| Compound | Space group | System | Method | Remark | Result | measured |
|---|---|---|---|---|---|---|
| orthorhombic tantalum(V) nitride | - | Ni_i | r²SCAN with HSE06 band edges | a lower state may be missing; less sure for a partly filled d or f shell; a charge may not be stable | (+4/+3) defect level above the top of the valence band 0.01 eV; (+4/+3) defect level below the bottom of the conduction band 2.26 eV | - |
| TiSi | Pnma | randomly placed Ti atoms on Si sites, 6.2 per 100 lattice sites, or 12% of the Si sites | GGA-PBEsol | - | typical dNN(Si–Si) 2.40 Å; typical shortest Si–Ti distance for each Si atom 2.53 Å; typical dNN(Ti–Ti) 2.74 Å | - |
| gas-phase ion-pair formation e⁻ + P(NMe2)2 → P(NMe2)⁺ + NMe2⁻ + e⁻ | - | - | B2GP-PLYP-D3(BJ)//ωB97X-D3(BJ) | not checked against measurements | thermodynamic threshold (T = 0 K) 9.06 eV | - |
| hexamethyldisiloxane adsorbed on α-cristobalite SiO2(101) with 4.9 single silanols per nm² | - | non-dissociative adsorption, θ = 0.61 nm⁻² | r²SCAN+rVV10 | - | substrate deformation energy E_def,sub 0.12 eV; adsorbate deformation energy 0.04 eV; interaction energy of adsorbate and substrate frozen in their adsorbed geometries -1.02 eV; change in nonlocal dispersion energy on adsorption -0.46 eV | - |
| the gas-phase dissociative ionization e⁻ + AlF3(NCMe) → AlF3⁺ + MeCN + 2 e⁻ | - | NCMe: acetonitrile | CCSD(T)//ωB97X-D3(BJ) | not checked against measurements | thermodynamic threshold (T = 0 K) 15.90 eV | - |
| the reaction SiH3F* → SiH2F* + H* on Si-terminated MnP-type RhSi(011) (axes b < a < c) | - | - | RPBE//rev-vdW-DF2 | not checked against measurements | energy of reaction with all species adsorbed separately -0.77 eV | - |
| Ag5 cluster adsorbed on monolayer WS2 | - | most stable cluster geometry obtained, surface reaction not included | GGA-PBEsol | the same calculation in r2SCAN+rVV10 missed its lab check; the flat form isn't level | energy gain per atom on clustering of isolated adatoms (positive if clustering is favorable) 1.04 eV; E_(N−1) + E1 − EN (adsorbed clusters and isolated adatom) 1.37 eV; formation energy per atom relative to the bulk metal 1.37 eV; E_bind per atom, free-atom reference (positive = stable) 1.72 eV; splitting energy into 3-atom + 2-atom adsorbed clusters 1.59 eV | - |
| gaseous Ge(OMe) | - | name: methoxogermanium | ωB97M-V without VV10//ωB97X-D3(BJ) | not checked against measurements | rotationally averaged electronic polarisability in the static limit 8.39 Å^3 | - |
| interstitially incorporated O2 molecule in amorphous InGaZnO4 prepared by melt quenching at 3 K/ps | - | site next to a void, relaxing at q = 0 to triplet O2 with no O–metal bonds | HSE | a learned potential made the glass; not checked against measurements, and a related check on crystals missed; one site in one model | effective correlation energy U 0.25 eV | - |
| adsorbed Ru(PF3) on Ru(0001) with preadsorbed CO at 5.9 per nm² | - | 1.02 nm² surface supercell | rev-vdW-DF2 | this method missed its lab check on clean surfaces | ΔE_form (ref. Ru(s), HF(g), PH3(g), H2(g)) -1.48 eV | - |
| 2H-MoS2 (P63/mmc) with a substitutional Ta_Mo density of 3.7×10²⁰ cm⁻³ (2% of the Mo sublattice) | - | layered bulk, neutral dopants in a periodic supercell, undoped r2SCAN+rVV10 lattice parameters, without SOC | r²SCAN on r²SCAN+rVV10 geometries | not checked against measurements | height of the valence-band maximum (VBM) above the Fermi energy 0.223 eV; εc − εF 1.229 eV | - |
| an N dangling bond (backed by three Ga) near the interface of SiO2 on the polar faces of Al0.25Ga0.75N | - | 0.9 Å into the Al0.25Ga0.75N from interface 2, the N face, (000-1), of Al0.25Ga0.75N against SiO2, total charge +1, reaction: N-H + H on an anion → bare N + H2 | HSE | one path at one site in one model; a lower spin state wasn't relaxed; not checked against measurements | forward activation energy 6.20 eV | - |
| (111) orthorhombic zirconium disilicide surface | Cmcm | outer planes as cut: Zr/Zr/Si/Si2 at depths of 0.0/0.7/0.9/1.7 Å, axes: 3.7 × 14.8 × 3.7 Å | RPBE//rev-vdW-DF2 | not checked against measurements | work function 2.7 eV | ZrSi2 (Cmcm): work function = 3.95 eV |
| adsorbate-free Ir(111) | - | Br atom (in Br2Si; bonded to Si) of reacted SiBr4 (split into Br2Si (on Ir) and 2 × Br (on Ir)), 0.98 nm⁻² coverage | r²SCAN ΔSCF on r²SCAN+rVV10 geometries | not checked against measurements; other products may be lower | chemical shift of the bromine 3d5/2 binding energy relative to bromine bonded to silicon in SiBr4 vapour, corrected by adding the work function of the adsorbate-free surface -1.88 eV; Br 3d5/2 CLS in the initial-state approximation, relative to Br bonded to Si in gas-phase SiBr4, after addition of the adsorbate-free slab's work function 0.32 eV; Br 3d5/2 core-level shift minus its initial-state part, both relative to Br bonded to Si in gas-phase SiBr4 and with the adsorbate-free surface work function added -2.20 eV | - |
| the reaction RhCl(PF3)2* + Zn* → Rh(PF3)2* + ZnCl* on Rh(111) | - | - | harmonic transition-state theory on optB88-vdW//rev-vdW-DF2 | the same calculation in rev-vdW-DF2 missed its lab check on barriers; the saddle is only one stage's, and another may be higher; DFT didn't follow the whole path | common logarithm of the rate constant of the forward reaction in s⁻¹ per site, at 200 °C and unit coverages 12.4; common logarithm of the rate constant of the forward reaction in s⁻¹ per site, at 300 °C and unit coverages 12.4; common logarithm of the rate constant of the forward reaction in s⁻¹ per site, at 400 °C and unit coverages 12.5; log10 of the backward rate constant in site⁻¹ s⁻¹ at 300 °C and unit coverages 12.3 | - |
| pseudomorphic Au on Mo(110) | - | 1 monolayer | r²SCAN+rVV10 | - | surface work function 4.89 eV; shortest bond from the contact layer to a substrate Mo atom 2.87 Å; atoms-in-molecules (AIM) charge per atom of the first layer -0.29 e; abs(μ_spin) per atom (Hirshfeld, top layer) 0.00 μB; d-band centre of the outermost atomic layer, referenced to the Fermi energy -4.26 eV | - |
| amorphous indium gallium zinc oxide with an atomic ratio of In:Ga:Zn = 3:1:1 | - | Ga atom (neighbours O at 1.80, 1.84, 1.88 and 1.88 Å; nearest metal Zn at 2.83 Å; 2.07 Å from the defect) at an O vacancy (charge +2; the missing O was bonded to 3 In and 1 Ga; nearest metals Ga at 2.1 Å, In at 2.5 Å, In at 2.5 Å, In at 2.7 Å and In at 3.3 Å) | HSE06 on r²SCAN geometries | such values missed their lab check; a learned potential made the glass | ⁷¹Ga C_Q 34.0 MHz; asymmetry parameter of the nuclear quadrupole interaction 0.31 | - |
| S impurity at the coincidence-matched Rh(111)/Ta(110) (bcc) heterointerface | - | areal solute density 1/0.75 nm⁻², commensurate 6:5 surface cells, θ = 19.5°, ε(Ta) = -0.4%, -2.4% | GGA-PBEsol | the same calculation in r2SCAN missed its lab check; an idealized interface, with no sites tried inside the Ta; the conductor would break within itself first | ΔW_sep per solute atom (Rice-Wang), solute on the Ta fracture surface, negative for embrittlement -3.26 eV | - |
| free-standing slab model of the anatase (I41/amd) TiO2 (100) surface containing 8 cation layers | - | (2×1) surface cell of 72 Å², 2 H2O adsorbed per side | r²SCAN+rVV10 | not checked against measurements; sensitive to the arrangement of H; the k-mesh can miss a band edge | EA (bulk band edge, mean of both faces) 4.50 eV | - |
| third intermediate in the aqueous cleavage of the Si-N bond of Si(NH2)(OH)2-NHSiH3 (a cluster model of silicon nitride) by OH⁻ | - | 3 further explicit waters, etchant at 1 mol/L, associative path; at this point: adduct | B3LYP-D4/C-PCM | - | Si-N bond distance (bond to the leaving group) 1.748 Å | - |
| hydroxylated (0001) surface of wurtzite ZnO with 5.6 bridging OH groups per nm² | - | Cl atom (in Cl3Hf; bonded to Hf) of the adsorbed product of the step O-H* + HfCl4 → O-HfCl3* + HCl, 0.92 nm⁻² coverage | PBEsol ΔSCF on r²SCAN+rVV10 geometries | not checked against measurements; the slab has an unscreened polarization field; the product may have lower forms | Cl 2p3/2 core-electron binding energy shift (ΔCEBE) relative to Cl bound to Hf in an isolated HfCl4 molecule -4.28 eV | - |
| H interstitial in amorphous In-Ga-Zn-O (In:Ga:Zn = 3:2:1) | - | mean across samples | DD-PBE0 | a learned potential made the glass; not checked against measurements | thermodynamic transition level (+1/-1) below EC (most favorable site per charge state, only hydride configurations at q = -1) -0.60 eV | - |
| third transition state in the aqueous cleavage of the Si-O bond of Si(OH)3-OPO(OH)2 (a cluster model of phosphosilicate glass) by HF with H3O⁺ | - | 3 further explicit waters, etchant at 1 mol/L, its parts already together, associative path; at this point: Si-O breaks | B3LYP-D4/C-PCM | - | Si-O bond distance (bond to the leaving group) 2.284 Å; absolute value of the imaginary frequency 144 cm-1 | - |
| gaseous TaO(OH)3⁺ | - | doublet, cation of: trihydroxooxotantalum | ωB97X-D3(BJ) | - | shortest center-to-ligand Ta-O distance 1.824 Å; maximum Ta–O distance (central atom to ligand) 1.911 Å; smallest oxygen–tantalum–oxygen angle 105 deg; largest oxygen–tantalum–oxygen bond angle 115 deg | - |